DFT results

We ran DFT (PBE) on a neutral ruthenium vacancy (V_Ru) in hexagonal RuW in No. 187 (36 atoms per supercell) and found that its DOS within ~0.4 eV of E_F is 0.861 states/eV per atom.
When a neutral silicon vacancy (V_Si) (site 3 of 3) in monoclinic Ge7Si3 in No. 8 (30 atoms per supercell) is calculated with DFT (PBEsol), the mean radial displacement of the defect's first coordination shell (positive outward) is -0.364 Å and the largest host-atom relaxation distance is 0.666 Å.